| formula | symmetry | case | method | remark | result |
|---|---|---|---|---|---|
| Hg4 S1 Se1 Te2 | I$\bar{4}$2m | under uniaxial strain of +1.2% in the [110] direction | PBEsol0+SOC | - | volume 30 Å³/atom |
| TiPtSi | F-43m | at 12 GPa | PBEsol+DMFT | - | largest lasting moment of a d shell in the paramagnet 0.000 μB; largest instantaneous moment of a d shell 1.577 μB |
| Mg1 Sb2 Sr2 | Cmc2$_1$ | - | r²SCAN | - | lowest optical phonon at the zone centre (negative if imaginary) 60.37 cm⁻¹; mean lattice thermal conductivity at 300 K 2.016 W/(m K); mean lattice thermal conductivity at 300 K with a single isotope of each element 2.029 W/(m K) |
| Ce3FeN | Pm-3m | - | GGA-PBEsol | not the ground state | density of states within about 0.2 eV of the Fermi level 2.560 states/eV per atom; spin polarisation near the Fermi level -21.94 %; shear modulus (Hill average) 26.66 GPa; Young's modulus (Hill average) 72.06 GPa; elastic constant C11 161.3 GPa; elastic constant C12 40.74 GPa |
| TiCu2Ga | P4/mmm | - | GGA-PBEsol | - | Drude plasma energy (along c) 6.112 eV; resistivity times mean free path, ρλ (mean over directions) 7.397 10⁻¹⁶ Ω m²; resistivity times mean free path, ρλ (in the basal plane) 9.545 10⁻¹⁶ Ω m²; resistivity times mean free path, ρλ (along c) 5.100 10⁻¹⁶ Ω m²; energy relative to the Fm-3m structure 96.33 meV/atom; Poisson's ratio (Hill average) 0.347 |
| CoAu2CuSn2 | Immm | +1.5% uniaxial strain along [100] | GGA-PBEsol | not the ground state | lattice constant a 3.934 Å; lattice constant b 4.155 Å; lattice constant c 12.70 Å; density 12.06 g/cm³; mean distance to the nearest neighbour 2.662 Å; shortest distance from Sn to its first shell of neighbours 2.724 Å |
| NaAgCdGeSe4 | I-4 | +1% uniaxial strain along [100] | DD-RSH-CAM | - | calculated band gap 2.3 eV |
| Co1 Rh1 Ta2 | P4/mmm | - | PET-OMat-S (machine-learned potential) | without LO-TO splitting | highest zone-center phonon frequency 184 cm-1 |